DFT results

Formula & Space group & Theory & Result \\
\hline
MoFe4Cu & F-43m & r2SCAN meta-GGA & bulk modulus 174 GPa \\
Ti$_{5}$V$_{7}$ & #164 & r2SCAN meta-GGA & cell volume per atom 15.4 Å³/atom \\